First-principles data

At the HSE06 level, a pair made of a C-on-Si antisite defect and a Mg-on-Si substitution in 4H-SiC (4H polytype, charge +1, spin 3/2, on the hexagonal site of Si and the quasi-cubic site of Si, about Cs symmetry, nucleus: C with 3 C at 1.42 to 1.55 Å, part of the defect, 2.71 Å from the atom with the most spin) shows a carbon-13 contact hyperfine coupling of 1.97 MHz, a b(¹³C) (where A∥ = a + 2b) of -0.99 MHz, a ∫(ρ↑ − ρ↓) dV over the atom's Voronoi cell of -0.021 electrons and a site-projected net spin of p character (PAW sphere) of -0.021 electrons.

At the HSE06 level, the Mg–vacancy pair in C in Fd-3m, No. 227 (charge -2, spin 1, about D3d symmetry, nucleus: C with 4 C at 1.50 to 1.55 Å, 1.5 Å from the atom with the most spin, mean of 12 alike) shows a carbon-13 contact hyperfine coupling of -3.67 MHz, a b(¹³C) (where A∥ = a + 2b) of 0.67 MHz, a ∫(ρ↑ − ρ↓) dV over the atom's Voronoi cell of 0.004 electrons, a spin-up minus spin-down s occupation in the atom's PAW sphere of -0.001 electrons and a site-projected net spin of p character (PAW sphere) of 0.001 electrons.